Calculated properties

| crystal | symmetry | case | functional | result |
|---|---|---|---|---|
| Zr3Ir2Zn3 | P-62m, no. 189 | - | DFT-r2SCAN | ΔE_f -0.59 eV/atom |
| Sr10MgRu4O20 | I4/m, no. 87 | 99Ru nuclear gamma resonance (NGR) spectrum | DFT-r2SCAN | Ru Mössbauer isomer shift with respect to ruthenium metal -0.09 mm/s; Ru quadrupole coupling constant 0.38 mm/s; principal component of the electric field gradient at the ruthenium site 4.93 ×10²¹ V/m²; (V_xx − V_yy)/V_zz at the Ru site 0.66 |